Simulation summary

Q: What does r2SCAN+SOC give for a neutral Mo-on-Nb antisite in TaNbMo4P6 in P-6m2 (48-atom cell)?
A: The density of states within about 0.4 eV of the Fermi level is 0.417 states/eV per atom.

Q: What does HSE06 hybrid DFT give for a BaBi2O6(10-11) slab in P-31m, #162 (14.8 Å film)?
A: The ionization energy is 7.82 eV.

Q: What does optB88-vdW give for the point defect Sr_Sc in Ba2Sc2O5 in P4/mmm, #123 (1 in 8)?
A: The net spin moment of the cell is 0.994 μB and the largest spin moment on one atom is 0.171 μB.

Q: What does OFR2 give for the neutral point defect Pd_Rh in Ca4RhPd3 in P4/mmm, #123 (32-atom cell)?
A: The density of states within about 0.4 eV of the Fermi level is 0.393 states/eV per atom.

Q: What does PET-OMAD-S (machine-learned potential) give for the point defect Al_Si (10-fold site) in Y5Si3 in Fmmm, #69 (1 in 12)?
A: The substitution energy is 0.92 eV.

Q: What does r2SCAN+rVV10 give for the point defect Fe_Ga (site 1 of 4) in In2Ga4As5Sb in Pm, #6 (1 in 8) (remark: doubtful: the moment doesn't fit the electron count, so bands are partly filled on this k-mesh)?
A: The net spin moment of the cell is 4.331 μB and the largest spin moment on one atom is 3.494 μB.

Task: estimate the r2SCAN meta-GGA result for the (010) surface of α-HGaO2 in Pnma (4.5 Å film).
Answer: ionization energy 8.77 eV

Task: estimate the GGA-PBEsol result for the point defect B_Ge (site 1 of 9) in Ge9Si5 in Imm2, #44 (1 in 18).
Answer: lattice constant a 3.901 Å, lattice constant b 3.916 Å, lattice constant c 38.62 Å, mean distance from the doped site to its 4 nearest neighbours 2.101 Å and change in volume per atom -3.593 %

Task: estimate the r2SCAN meta-GGA result for a V5MoMn4(101) slab in P4/mmm, #123 (8.5 Å film).
Answer: mean distance to the nearest neighbour 2.376 Å, distance between the film's outermost nuclei 7.693 Å and shortest distance between two atoms 2.272 Å

Task: estimate the vdW-DF-C09 result for the (100) surface of CrIr3 in Pmmn (8.5 Å film) (remark: doubtful).
Answer: work function 5.34 eV

Task: estimate the r2SCAN meta-GGA result for Co3RuNi4Si4 in Pm.
Answer: mean distance from Co to its 13 nearest neighbours 2.557 Å and mean distance from Ru to its 13 nearest neighbours 2.588 Å

Task: estimate the rMS-RPBEl result for the point defect P_Sb in Ca6PdSb2 in P-62m, #189 (1 in 6) (remark: doubtful: it includes the strain energy of another functional's geometry).
Answer: substitution energy 0.13 eV

Q: What does TASK give for the point defect N_O (next to 2 H) in H2FePO5 in C2/c, #15 (3.33% N) (remark: not the ground state; doubtful)?
A: The theoretical widest gap near the Fermi level is 1.050 eV.

Task: estimate the GGA-PBEsol result for a LuCo2Ge2(100) slab in I4/mmm, #139 (3.9 Å film).
Answer: work function 4.43 eV

Q: What does BEEF-vdW give for the neutral point defect Zn_Y in Y2Pt3ZnGa4 in P-4m2, #115 (30-atom cell, from the pure elements) (remark: doubtful: it includes the strain energy of another functional's geometry)?
A: The defect formation energy is 3.01 eV.

Task: estimate the HSE06 hybrid DFT result for Co2Pt6Cu5Ni3 in C2, #5 (remark: doubtful: it includes the strain energy of another functional's geometry).
Answer: energy of formation -0.23 eV/atom